DFT results

With r2SCAN+rVV10, we obtain for Na4Cd3(CO3)4(OH)2 (P2_1/c) an energy above hull (E_hull) of 0.0 meV/atom, a cohesion energy of 4.76 eV/atom and a mass per unit volume of 3.94 g/cm³.
Calculations on Au2S (Cmcm) with DFT (r2SCAN) yield an energy above hull (E_hull) of 78 meV/atom, a cohesion energy of 3.30 eV/atom, a mass per unit volume of 9.88 g/cm³ and a SOC-corrected formation energy of -0.014 eV/atom. In the lab, Au2S (cubic, Pn-3m) shows a density of 11 g/cm³ (298 K).